unsupported 8-cation-layer Hf0.5Zr0.5O2 (111) slab cleaved from the centrosymmetric orthorhombic Pbcn phase, indices based on a 4.9 × 5.7 × 5.2 Å unit cell, layered Hf/Zr ordering, bare surfaces | r²SCAN+rVV10 (remark: not checked against measurements; it may have no barrier to the lower form; only metastable) | spacing between cation layers 1 and 2 (counted from the face with the higher vacuum level): 3.034 Å | spacing between cation layers 2 and 3 (counted from the face with the higher vacuum level): 3.047 Å | spacing between cation layers 3 and 4 (counted from the face with the higher vacuum level): 3.038 Å | spacing between cation layers 4 and 5 (counted from the face with the higher vacuum level): 3.039 Å | spacing between cation layers 5 and 6 (counted from the face with the higher vacuum level): 3.040 Å | spacing between cation layers 6 and 7 (counted from the face with the higher vacuum level): 3.039 Å